{"formula": "YCd2", "sg": "P-3m1", "xc": "r2SCAN meta-GGA", "net magnetic moment μ [μB per atom]": 0.0}
{"formula": "Pt2TeI6", "sg": "P-1, triclinic", "xc": "r²SCAN+D4", "average volume per atom [Å3/atom]": 38}